Computed values

The point defect Se$_{O}$ in beta-Ga$_{2}$O$_{3}$ (space group C2/m) (charge +3, spin 1/2, on the O site with 3 Ga at a mean 1.91 Å, about C1 symmetry, nucleus: O with 3 Ga at 1.81 to 1.94 Å, 2.98 Å from the atom with the most spin) was studied in r²SCAN on HSE06 geometries (remark: this charge is never the stable one), where its ¹⁷O NQCC equals 6.23 MHz and its Voronoi atomic spin population ρ equals 0.041 electrons. Within RPBE//rev-vdW-DF2, N$_{2}$H$_{4}$ on MeCp-covered Ru(0001) (MeCp coverage 1.9 nm⁻²) (1.59 nm² cell) (remark: the same calculation in rev-vdW-DF2 missed its lab check on clean surfaces; the clean surface's cell may differ in width) is found to have a ΔΔE_ads vs. clean surface (positive = weaker binding) of 0.44 eV. Within r2SCAN, the point defect In$_{i}$ in IrSi (space group Pnma) (remark: not checked against measurements; it pushes an atom of Ir off its site) is found to have an E$_{sol}$(In) vs. bulk In of 2.78 eV. the gas-phase reaction LaCp2H → LaCp2 + H was studied in a collision-limit estimate on CCSD(T)//PBE0-D3(BJ) (remark: not checked against measurements; a large T1 diagnostic), where its log10 of an upper bound on the high-pressure rate constant in s⁻¹ at 200 °C equals -15.8, its log10 of an upper bound on the high-pressure rate constant in s⁻¹ at 300 °C equals -10.1 and its log10 of an upper bound on the high-pressure rate constant in s⁻¹ at 400 °C equals -6.1. Those unreacted O-H bonds that were held in place (2 per cell) around the step O-H* + TaCl5 → O-TaCl4* + HCl on hydroxylated monoclinic HfO$_{2}$($\bar{1}$11) slab carrying 2.3 bridging and 2.3 terminal OH groups per square nanometer (1.3 nm² cell) was studied in finite-field PBEsol (remark: not checked against measurements; the product may have lower forms; each bond is taken as a local mode), where its integrated molar absorption coefficient summed over their IR stretching bands (after the step, field normal to the surface) equals 19 km/mol. Within HSE06, Si on C's site next to interstitial O in 4H-SiC (space group P63mc) (4H polytype, charge -1, spin 1/2, on the hexagonal site of C, about Cs symmetry, nucleus: Si with 3 C at 1.86 to 1.89 Å and 1 Si at 2.22 Å, 2.22 Å from the atom with the most spin) (remark: this charge is never the stable one; the isotropic part lacks core polarization) is found to have a ²⁹Si HFC A$_{xx}$ (principal value of smallest magnitude) of -151 MHz, a median-magnitude eigenvalue of A(²⁹Si) of -153 MHz and a ²⁹Si principal hyperfine coupling constant of largest magnitude of -238 MHz. Within r2SCAN, cleavage on the (10-11) plane of Ti (space group P63/mmc) (cut between atomic planes 1.86 Å apart) (remark: not checked against measurements; in r2SCAN the structure is unstable, or nearly so, even before it's strained; r2SCAN probably overstates the clean faces' magnetism) is found to have a relaxed work of separation W$_{sep}$ in the 1×1 surface cell (both surfaces combined) of 3.91 J/m2, a sum of the unrelaxed surface energies of the two cleavage faces (γ$_{1}$ + γ$_{2}$) of 4.13 J/m2, a σ$_{max}$ of the rigid traction–separation curve of 18.9 GPa, an opening δ at σ$_{max}$ of 1.05 Å and an ideal work of separation per severed bond (no relaxation) of 0.57 eV. Within harmonic transition-state theory on RPBE//rev-vdW-DF2, dissociation of adsorbed CH$_{3}$Cl into CH$_{3}$* and Cl* on Si-terminated Mo$_{5}$Si$_{3}$(110) is found to have a log10(k$_{rev}$/s⁻¹) at 300 °C, per site at unit coverages of -3.6 and a log10 of the fraction of gas-phase collisions with the surface that lead to reaction at 300 °C of -7.0.